Computed values

formula	space group	functional	remark	result
CrHg3O5	Pca2_1, #29	r²SCAN+U	-	V/N 15.8 Å³ per atom
CuO3S	C2/m, #12	r²SCAN+rVV10	-	V/N 13.2 Å³ per atom
PdTe6Ti3	R-3, #148	r2SCAN	-	plasma frequency ωp 2.39 eV; RMS Fermi velocity 3.41 ×10⁵ m/s; ρ0 × λ 31.4 ×10⁻¹⁶ Ω m²; ħω_p,min 2.26 eV; ωp,max 2.45 eV; ρλ product along the best axis 30.5 ×10⁻¹⁶ Ω m²
AgClHg	Pmn2_1, #31	r²SCAN+SOC	-	r2SCAN-calculated gap including spin-orbit effects 0.23 eV
F6TlU	Fm-3m, #225	r²SCAN+U	-	shortest U–F distance 2.08 Å; shortest Tl–F distance 2.78 Å
Au3Cs2H6	C2/m, #12	r2SCAN	-	reflectivity for light of wavelength 450 nm 21 %; reflectivity for light of wavelength 550 nm 13 %; reflectivity for light of wavelength 633 nm 16 %; reflectivity for light of wavelength 650 nm 16 %
CNTi4	P2_1/c, #14	r2SCAN	metallic, and in good metals electrons carry most of the heat	electronic thermal conductivity LσT at room temperature (Wiedemann–Franz) 25 W/(m·K); B/G 1.61; P-wave velocity VP 8.88 km s⁻¹; sound velocity vT (shear mode) 5.18 km s⁻¹; mean sound velocity vm 5.75 km s⁻¹; Debye temperature 733 K; glass limit of κ_lat 2.0 W/(m·K)
IrLaZn11	C2/m, #12	r2SCAN	-	La 5d orbital occupancy per atom 3.3; normalized first moment of the occupied La 5d projected density of states about EF -2.29 eV; La 4f orbital occupancy per atom 0.2; normalized first moment of the occupied La 4f projected density of states about EF -1.91 eV; Ir 5d orbital occupancy per atom 8.5; normalized first moment of the occupied Ir 5d projected density of states about EF -2.82 eV
Ca4Pb3Tl	P4/mmm, #123	r2SCAN	-	Pb 6p orbital occupancy per atom 3.4; normalized first moment of the occupied Pb 6p projected density of states about EF -1.85 eV
Cl7Mo3Se	Cm, #8	r²SCAN+U+rVV10 shifted to the HSE06 gap	-	refractive index n (λ → ∞) 2.41; ε_inf 5.81; index of refraction n for 589 nm light 2.78; birefringence in the long-wavelength limit 0.307; Δn(589 nm) 0.742; energy at which direct absorption first reaches 1 per micrometre 2.20 eV
BeRbScSe3	Cmcm, #63	r²SCAN+rVV10 shifted to the HSE06 gap	-	real part of the refractive index for E ∥ a at 589 nm 2.65; b-axis refractive index at 589 nm 2.35; index of refraction for c-polarized light (589 nm) 2.56
Cr2MnNa2O6	C2/m, #12	r²SCAN+U	-	spontaneous magnetization 0.29 T
BaMoO8P2	P-3, #147	r²SCAN+U	-	Ba 5p orbital occupancy per atom 6.0; DOS-weighted average of E − E_VBM over occupied Ba 5p states -11.35 eV; Mo 4d orbital occupancy per atom 3.7; DOS-weighted average of E − E_VBM over occupied Mo 4d states -3.82 eV; P 3p orbital occupancy per atom 1.0; DOS-weighted average of E − E_VBM over occupied P 3p states -6.05 eV
AuPd4Zn5	P4/mmm, #123	r2SCAN	-	interband ε2 at 3 eV 7.1; interband ε2 at 5 eV 5.9
Ag3La2MgSn4	P-4m2, #115	r2SCAN	-	reflectivity for light of wavelength 450 nm 52 %; reflectivity for light of wavelength 550 nm 51 %; reflectivity for light of wavelength 633 nm 54 %; reflectivity for light of wavelength 650 nm 54 %
AlCaSi2	Pnma, #62	r2SCAN	-	⟨V_Bader⟩(Ca) 14.0 Å3; ⟨V_Bader⟩(Al) 10.0 Å3; ⟨V_Bader⟩(Si) 27.2 Å3